First-principles data

DFT-r2SCAN gives Al-site Mn at the Σ11 (113) symmetric grain boundary ([1-10] tilt axis) of L12-type Al3Sc (solute swapped for an Al atom 2.6 Å from the plane of the boundary, one per 1.11 nm² of boundary area) (remark: not checked against measurements) a segregation energy from a substitutional site in bulk Al3Sc (negative if bound) of 0.10 eV.
DFT-r2SCAN gives Co_Al at the Al3Sc(111)//Ru(0001) CSL interface (solute coverage 1 atom per 0.87 nm², 3:13 coincidence cell, 16.1° rotation, Ru strained 2.7% and 2.7%) (remark: not checked against measurements; an idealized interface, with no sites tried inside the Ru) a segregation energy from a substitutional site in bulk Al3Sc (negative if bound) (most stable site) of 0.04 eV.
DFT-PBEsol predicts that Mn at the Sc site in the (111)-oriented Al3Sc/TiN coincidence-lattice interface with Ti-terminated TiN (areal solute density 1/0.87 nm⁻², commensurate 1:4 surface cells, θ = 0°, ε(TiN) = -3.4%, -3.4%) (remark: not checked against measurements; an idealized interface, with no sites tried inside the TiN) has a segregation energy from a substitutional site in bulk Al3Sc (negative if bound) (most stable site) of -0.84 eV.
DFT-r2SCAN gives Cu_Sc at the Al3Sc(111)//Ti(0001) CSL interface (in place of scandium at 3.6 Å from the interface, solute coverage of one atom per 0.87 nm², 1 surface cells matched to 4, twisted by 0°, titanium under -1.6% and -1.6% strain) (remark: not checked against measurements; an idealized interface, with no sites tried inside the Ti) a segregation energy from a substitutional site in bulk Al3Sc (negative if bound) of -0.12 eV.
DFT-r2SCAN predicts that Mn_Sc at the CSL interface between Al3Sc(111) and 3C-SiC(111) with Si termination of the 3C-SiC (areal solute density 1/1.16 nm⁻², commensurate 4:13 surface cells, θ = 13.9°, ε(SiC) = 4.1%, 4.1%) (remark: not checked against measurements; an idealized interface, with no sites tried inside the SiC) has a segregation energy from a substitutional site in bulk Al3Sc (negative if bound) (most stable site) of -1.41 eV.